Computed values

| formula | space group | system | theory | remark | result |
|---|---|---|---|---|---|
| trigonal diniobium carbide | P-3m1, trigonal | (10-10) surface plane, 5.4 Å thick film | DFT (PBE) | - | electronic DOS in a window of about ±0.2 eV centered on the Fermi energy 1.041 states/eV per atom |
| cubic iron | Fm-3m, cubic | (001) surface plane, 13.6 Å thick film | DFT (r2SCAN) | doubtful | electronic DOS in a window of about ±0.2 eV centered on the Fermi energy 1.804 states/eV per atom |
| trigonal C1 N2 Ti3 | P-3m1, trigonal | (10-10) surface plane, 5.2 Å thick film | DFT (PBE) | - | electronic DOS in a window of about ±0.2 eV centered on the Fermi energy 0.509 states/eV per atom |
| trigonal Mo1 N2 W1 | P-3m1, trigonal | (10-10) surface plane, 4.9 Å thick film | DFT (r2SCAN) | doubtful | electronic DOS in a window of about ±0.2 eV centered on the Fermi energy 0.358 states/eV per atom |
| Au1 Ga1 | - | slab model of the (001) surface, ≈9 Å thick, Ga → La substitution at the outermost Ga sites | DFT (PBEsol) | doubtful | electronic DOS in a window of about ±0.2 eV centered on the Fermi energy 0.521 states/eV per atom |
| gold dioxide | - | slab model of the (001) surface, ≈7 Å thick, Au → Sb substitution at the outermost Au sites | revPBE | - | electronic DOS in a window of about ±0.2 eV centered on the Fermi energy 0.271 states/eV per atom |
| rock-salt NbC | Fm-3m | (110) surface, 6.3 Å film | DFT (r2SCAN) | doubtful | electronic DOS in a window of about ±0.2 eV centered on the Fermi energy 0.421 states/eV per atom |
| monoclinic Nb5 S2 Se2 | C2/m, monoclinic | - | WC | - | electronic DOS in a window of about ±0.2 eV centered on the Fermi energy 0.525 states/eV per atom |
| ZrTiSi2 | P21/m | (010) surface, 5.5 Å film | DFT (PBE) | - | electronic DOS in a window of about ±0.2 eV centered on the Fermi energy 0.526 states/eV per atom |
| hexagonal Hf1 Zr3 | P63/mmc, hexagonal | (0001) surface plane, 10.2 Å thick film | DFT (PBE) | - | electronic DOS in a window of about ±0.2 eV centered on the Fermi energy 1.455 states/eV per atom |
| δ′-NbN | P63/mmc | (11-20) surface, 6.0 Å film | DFT (PBE) | - | electronic DOS in a window of about ±0.2 eV centered on the Fermi energy 0.677 states/eV per atom |
| rhombohedral Al1 C1 Si1 Ta1 | R3m, rhombohedral | (11-20) surface plane, 7.6 Å thick film | DFT (PBE) | - | electronic DOS in a window of about ±0.2 eV centered on the Fermi energy 0.214 states/eV per atom |
| TaNbN2 | P-6m2 | (11-20) surface, 5.8 Å film | DFT (r2SCAN) | - | electronic DOS in a window of about ±0.2 eV centered on the Fermi energy 0.583 states/eV per atom |
| Ti2NbN3 | I4/mmm | (110) surface, 8.6 Å film | DFT (PBEsol) | - | electronic DOS in a window of about ±0.2 eV centered on the Fermi energy 0.478 states/eV per atom |
| sudburyite (PdSb) | P63/mmc | (11-20) surface, 4.1 Å film | DFT (LDA) | - | electronic DOS in a window of about ±0.2 eV centered on the Fermi energy 0.575 states/eV per atom |
| CoNiGeSi | Pmc21 | (010) surface, 17.5 Å film | DFT (r2SCAN) | - | electronic DOS in a window of about ±0.2 eV centered on the Fermi energy 0.322 states/eV per atom |
| Ti3Sn | Cmcm | (001) surface, 4.7 Å film | PW91 | - | electronic DOS in a window of about ±0.2 eV centered on the Fermi energy 1.971 states/eV per atom |
| cubic Na1 Th3 | Pm-3m, cubic | (111) surface plane, 8.6 Å thick film | r2SCAN+SOC | - | electronic DOS in a window of about ±0.2 eV centered on the Fermi energy 1.754 states/eV per atom |
| rhombohedral As1 Cl1 Cu1 Sc1 | R3m, rhombohedral | nanosheet, 1 monolayer | DFT (r2SCAN) | - | electronic DOS in a window of about ±0.2 eV centered on the Fermi energy 0.472 states/eV per atom; spin polarisation in the vicinity of the Fermi level 44.92 %; largest local magnetic moment (spin contribution) 0.284 Bohr magnetons |
| NbGeSb | P4/nmm | (100) surface, 9.2 Å film | DFT (PBE) | - | electronic DOS in a window of about ±0.2 eV centered on the Fermi energy 0.657 states/eV per atom |
| hexagonal tantalum phosphide | P-6m2, hexagonal | (11-20) surface plane, 6.6 Å thick film | DFT (PBEsol) | doubtful | electronic DOS in a window of about ±0.2 eV centered on the Fermi energy 0.528 states/eV per atom |
| Au | - | (311) film, about 9 Å thick, with Ag for the outermost Au | rev-vdW-DF2 | - | electronic DOS in a window of about ±0.2 eV centered on the Fermi energy 0.320 states/eV per atom |
| orthorhombic As1 Nb1 P1 Ta1 | Imm2, orthorhombic | - | revPBE | - | electronic DOS in a window of about ±0.2 eV centered on the Fermi energy 0.172 states/eV per atom |
| trigonal Pt2 S1 Se2 Te1 | P3m1, trigonal | nanosheet, 3 monolayers | vdW-DF-cx | - | electronic DOS in a window of about ±0.2 eV centered on the Fermi energy 0.253 states/eV per atom |